Calculated properties

At the DFT (r2SCAN) level, HfNiPd [#107] shows a shear modulus G of 36.6 GPa, an elastic modulus of 102 GPa, a ν of 0.40, a crystallographic density D$_{x}$ of 12.4 g/cc, a bulk modulus (K) of 170 GPa and an A$_{U}$ of 12.
According to DFT (r2SCAN), AsGeZr$_{4}$ [#124] has a shear modulus G of 92.2 GPa, an elastic modulus of 224 GPa, a ν of 0.21, a crystallographic density D$_{x}$ of 7.13 g/cc, a bulk modulus (K) of 130 GPa and an A$_{U}$ of 0.09.
According to DFT (r2SCAN), stibiocolumbite (NbO$_{4}$Sb) has a shear modulus G of 42.5 GPa, an elastic modulus of 107 GPa, a ν of 0.25, a crystallographic density D$_{x}$ of 5.66 g/cc, a bulk modulus (K) of 70.4 GPa and an A$_{U}$ of 0.47. In experiments on it, the density is 5.68 g/cm³ (stibiocolumbite, calculated from unit cell, X-ray).
At the DFT (r2SCAN) level, hexagonal PrRu₃B₂ [P6/mmm] shows a shear modulus G of 108 GPa, an elastic modulus of 279 GPa, a ν of 0.29, a crystallographic density D$_{x}$ of 9.54 g/cc, a bulk modulus (K) of 227 GPa and an A$_{U}$ of 0.03.
According to DFT (r2SCAN), LaY7O12 [I212121] has a shear modulus G of 61.3 GPa, an elastic modulus of 161 GPa, a ν of 0.31, a crystallographic density D$_{x}$ of 5.16 g/cc, a bulk modulus (K) of 144 GPa and an A$_{U}$ of 0.10.
At the DFT (r2SCAN) level, hexagonal CaNi₃AgB [P6/mmm] shows a shear modulus G of 56.4 GPa, an elastic modulus of 147 GPa, a ν of 0.31, a crystallographic density D$_{x}$ of 6.84 g/cc, a bulk modulus (K) of 126 GPa and an A$_{U}$ of 0.34.
According to DFT (r2SCAN), C$_{3}$InTa$_{4}$ [#194] has a shear modulus G of 144 GPa, an elastic modulus of 360 GPa, a ν of 0.25, a crystallographic density D$_{x}$ of 13.6 g/cc, a bulk modulus (K) of 239 GPa and an A$_{U}$ of 0.02.
According to DFT (r2SCAN), ZnTeO4 [Pnc2] has a shear modulus G of 79.2 GPa, an elastic modulus of 204 GPa, a ν of 0.29, a crystallographic density D$_{x}$ of 6.44 g/cc, a bulk modulus (K) of 162 GPa and an A$_{U}$ of 0.68.
At the DFT (r2SCAN) level, C$_{15}$Cr$_{5}$La$_{12}$ [#189] shows a shear modulus G of 50.6 GPa, an elastic modulus of 130 GPa, a ν of 0.28, a crystallographic density D$_{x}$ of 6.14 g/cc, a bulk modulus (K) of 100 GPa and an A$_{U}$ of 0.74.
At the DFT (r2SCAN) level, Zr2Pd3In [P-3m1] shows a shear modulus G of 35.7 GPa, an elastic modulus of 98.8 GPa, a ν of 0.38, a crystallographic density D$_{x}$ of 9.33 g/cc, a bulk modulus (K) of 139 GPa and an A$_{U}$ of 0.62.
At the r2SCAN+rVV10 level, C$_{12}$H$_{6}$N$_{18}$ORb$_{2}$ [#15] shows a shear modulus G of 7.0 GPa, an elastic modulus of 18.7 GPa, a ν of 0.35, a crystallographic density D$_{x}$ of 1.97 g/cc, a bulk modulus (K) of 18.0 GPa and an A$_{U}$ of 3.6.
According to DFT (r2SCAN), Zn4P6N12Te [I-43m] has a shear modulus G of 84.7 GPa, an elastic modulus of 217 GPa, a ν of 0.28, a crystallographic density D$_{x}$ of 4.32 g/cc, a bulk modulus (K) of 167 GPa and an A$_{U}$ of 0.25. Experimentally, it has a density of 4.32 g/cm³ (calculated from X-ray cell).
According to DFT (r2SCAN), CaMgO$_{6}$Ti$_{2}$ [#146] has a shear modulus G of 78.5 GPa, an elastic modulus of 202 GPa, a ν of 0.29, a crystallographic density D$_{x}$ of 3.84 g/cc, a bulk modulus (K) of 155 GPa and an A$_{U}$ of 0.54.
According to r2SCAN+U+rVV10, KFeBr3 [Pnma] has a shear modulus G of 13.7 GPa, an elastic modulus of 34.8 GPa, a ν of 0.27, a crystallographic density D$_{x}$ of 4.08 g/cc, a bulk modulus (K) of 25.0 GPa and an A$_{U}$ of 0.49.
According to DFT (r2SCAN), IrNi$_{3}$Si$_{4}$Zr$_{2}$ [#115] has a shear modulus G of 81.3 GPa, an elastic modulus of 214 GPa, a ν of 0.32, a crystallographic density D$_{x}$ of 7.88 g/cc, a bulk modulus (K) of 192 GPa and an A$_{U}$ of 0.55.
According to DFT (r2SCAN), Pt9Zn2Sb [P4/mmm] has a shear modulus G of 73.1 GPa, an elastic modulus of 198 GPa, a ν of 0.35, a crystallographic density D$_{x}$ of 18.1 g/cc, a bulk modulus (K) of 227 GPa and an A$_{U}$ of 0.17.